Calculated properties

D019 MoIr₃, substitutional niobium on the molybdenum site, 16.7% Nb doping by DFT (PBEsol) → density of states within about 0.4 eV of the Fermi level 0.572 states/eV per atom